{"compound": "loellingite FeAs₂(101) covered by cubic Mg₃NF₃(100)", "method": "r2SCAN+rVV10 with HSE06 band edges", "barrier height for holes going from Mg₃NF₃ to FeAs₂ [eV]": -2.03, "barrier height for electrons going from FeAs₂ to Mg₃NF₃ [eV]": 2.13}
{"compound": "tetragonal AgTaF₆(001) covered by tetragonal SrO₂(001)", "method": "r2SCAN+rVV10 with HSE06 band edges", "barrier height for holes going from SrO₂ to AgTaF₆ [eV]": 1.88, "barrier height for electrons going from AgTaF₆ to SrO₂ [eV]": 1.39}
{"compound": "monoclinic ScTaO₄(010) covered by rhombohedral MgPdF₆(01-12)", "method": "r2SCAN+rVV10 with HSE06 band edges", "barrier height for holes going from MgPdF₆ to ScTaO₄ [eV]": -1.50, "barrier height for electrons going from ScTaO₄ to MgPdF₆ [eV]": -3.06}
{"compound": "tetragonal Ba₂CaWO₆(112) covered by hexagonal CaTa₄O₁₁(10-12)", "method": "r2SCAN+rVV10 with HSE06 band edges", "barrier height for holes going from CaTa₄O₁₁ to Ba₂CaWO₆ [eV]": 0.47, "barrier height for electrons going from Ba₂CaWO₆ to CaTa₄O₁₁ [eV]": 1.18}
{"compound": "rhombohedral RbPrSe₂(10-14) covered by zinc-blende ZnTe(110)", "method": "r2SCAN+rVV10 with HSE06 band edges", "remark": "4f levels left out", "barrier height for holes going from ZnTe to RbPrSe₂ [eV]": 0.81, "barrier height for electrons going from RbPrSe₂ to ZnTe [eV]": 0.33}
{"compound": "F-43m AlP(110) on F-43m ZnS(110)", "method": "HSE06", "barrier height for holes going from AlP to ZnS [eV]": 0.80}
{"compound": "monoclinic Ga₄GeO₈(20-1) covered by SiO₂(001) (P4₃2₁2)", "method": "r2SCAN+rVV10 with HSE06 band edges", "barrier height for holes going from SiO₂ to Ga₄GeO₈ [eV]": -0.51, "barrier height for electrons going from Ga₄GeO₈ to SiO₂ [eV]": 2.84}
{"compound": "wurtz-stannite Cu₂HgSiS₄(110) covered by γ-Li₃PO₄(100)", "method": "r2SCAN+rVV10 with HSE06 band edges", "barrier height for holes going from Li₃PO₄ to Cu₂HgSiS₄ [eV]": -2.12, "barrier height for electrons going from Cu₂HgSiS₄ to Li₃PO₄ [eV]": 4.20}
{"compound": "tetragonal BaTiO₃(110) covered by orthorhombic LaScO₃(100)", "method": "r2SCAN+rVV10 with HSE06 band edges", "barrier height for holes going from LaScO₃ to BaTiO₃ [eV]": -0.20, "barrier height for electrons going from BaTiO₃ to LaScO₃ [eV]": 2.36}
{"compound": "orthorhombic PdF₄(100) covered by hexagonal WS₂(0001)", "method": "r2SCAN+rVV10 with HSE06 band edges", "barrier height for holes going from WS₂ to PdF₄ [eV]": 1.92, "barrier height for electrons going from PdF₄ to WS₂ [eV]": 0.47}
{"compound": "rhombohedral Ge₄As₂Te₇(0001) covered by orthorhombic Ag₂BaSnSe₄(010)", "method": "r2SCAN+rVV10 with HSE06 band edges", "barrier height for holes going from Ag₂BaSnSe₄ to Ge₄As₂Te₇ [eV]": -0.42, "barrier height for electrons going from Ge₄As₂Te₇ to Ag₂BaSnSe₄ [eV]": 0.29}
{"compound": "tetragonal ZnSnP₂(110) covered by tetragonal AgInS₂(110)", "method": "HSE06", "remark": "not checked against measurements", "barrier height for holes going from AgInS₂ to ZnSnP₂ [eV]": -0.54, "barrier height for electrons going from ZnSnP₂ to AgInS₂ [eV]": -0.81}
{"compound": "rhombohedral Bi₂Se₃(0001) covered by tetragonal RbAgO(110)", "method": "r2SCAN+rVV10 with HSE06 band edges", "barrier height for holes going from RbAgO to Bi₂Se₃ [eV]": 0.38}
{"compound": "rhombohedral BiFeO₃(11-20) covered by zinc-blende BeTe(110)", "method": "r2SCAN+rVV10 with HSE06 band edges", "barrier height for holes going from BeTe to BiFeO₃ [eV]": 2.33, "barrier height for electrons going from BiFeO₃ to BeTe [eV]": 1.34}
{"compound": "I-42d CuAlTe2(001) on I4/mmm Ca4P2O(101)", "method": "r2SCAN+rVV10 with HSE06 band edges", "barrier height for holes going from CuAlTe₂ to Ca₄P₂O [eV]": -0.59, "barrier height for electrons going from Ca₄P₂O to CuAlTe₂ [eV]": -0.52}
{"compound": "C2/c Nb2O5(100) on P21/m TiS3(001)", "method": "r2SCAN+rVV10 with HSE06 band edges", "barrier height for holes going from Nb₂O₅ to TiS₃ [eV]": -2.19, "barrier height for electrons going from TiS₃ to Nb₂O₅ [eV]": 0.83}
{"compound": "P-3m1 ThCu2P2(0001) on P-3m1 Hf2N2S(0001)", "method": "r2SCAN+rVV10 with HSE06 band edges", "barrier height for holes going from ThCu₂P₂ to Hf₂N₂S [eV]": 1.25, "barrier height for electrons going from Hf₂N₂S to ThCu₂P₂ [eV]": -0.15}
{"compound": "trirutile MgTa₂O₆(101) covered by tetragonal Ag₄SiO₄(110)", "method": "r2SCAN+rVV10 with HSE06 band edges", "barrier height for holes going from Ag₄SiO₄ to MgTa₂O₆ [eV]": 2.35, "barrier height for electrons going from MgTa₂O₆ to Ag₄SiO₄ [eV]": -0.30}
{"compound": "SnSe(100) (Pnma) covered by orthorhombic Rb₂Se₃(110)", "method": "r2SCAN+rVV10 with HSE06 band edges", "barrier height for holes going from Rb₂Se₃ to SnSe [eV]": -0.50, "barrier height for electrons going from SnSe to Rb₂Se₃ [eV]": 0.06}
{"compound": "rhombohedral B₆P(10-11) covered by cubic K₂Pt(110)", "method": "r2SCAN+rVV10 with HSE06 band edges", "barrier height for holes going from K₂Pt to B₆P [eV]": 0.18, "barrier height for electrons going from B₆P to K₂Pt [eV]": -1.20}
{"compound": "F-43m LiAlSi(110) on P42/nmc HfO2(100)", "method": "r2SCAN+rVV10 with HSE06 band edges", "barrier height for holes going from LiAlSi to HfO₂ [eV]": 4.47, "barrier height for electrons going from HfO₂ to LiAlSi [eV]": -1.37}
{"compound": "α-Mg₃Sb₂(0001) covered by tetragonal AlInP₂(100) [zincblende (110)]", "method": "r2SCAN+rVV10 with HSE06 band edges", "barrier height for holes going from AlInP₂ to Mg₃Sb₂ [eV]": -0.76, "barrier height for electrons going from Mg₃Sb₂ to AlInP₂ [eV]": 0.91}
{"compound": "cubic BaSnO₃(100) covered by rhombohedral AgScO₂(01-12)", "method": "r2SCAN+rVV10 with HSE06 band edges", "barrier height for holes going from AgScO₂ to BaSnO₃ [eV]": 1.10, "barrier height for electrons going from BaSnO₃ to AgScO₂ [eV]": 2.04}
{"compound": "InSe(0001) (P6₃/mmc) covered by cubic CdS(111)A", "method": "r2SCAN+rVV10 with HSE06 band edges", "barrier height for holes going from CdS to InSe [eV]": 0.31, "barrier height for electrons going from InSe to CdS [eV]": 1.30}